Simulation summary

With r²SCAN+rVV10, we obtain for YCrO3 [Pnma] (+1.6% uniaxial strain along [100], other dimensions held) (remark: not the ground state) a net spin moment of 0.60 μB per atom. Calculations on Ni₂Mn [P3̄m1] with HSE (remark: not the ground state) yield a net spin moment of 1.81 μB per atom. With rev-vdW-DF2, we obtain for Zn2SbFe3O8 [R-3m] a net spin moment of 0.93 μB per atom. Calculations on CoNi₅ [P2/m] (+1.5% (100) biaxial strain) with PBEsol+SOC yield a net spin moment of 0.79 μB per atom. Calculations on NiRuF₆ [P312] with OFR2 yield a net spin moment of 0.50 μB per atom. Calculations on awaruite (Ni₃Fe) (+3% (111) biaxial strain) with r²SCAN yield a net spin moment of 1.33 μB per atom. Experiment gives unstrained Ni3Fe (Cu3Au type, Pm-3m) a saturation moment per atom of 1.2 μB (ordered, approximate). Calculations on MnRh₂In [P4/mmm] (+1% (001) biaxial strain) with GGA-PBEsol yield a net spin moment of 1.07 μB per atom. With GGA-PBEsol, we obtain for VCo2Ge [Fm-3m] a net spin moment of 0.71 μB per atom.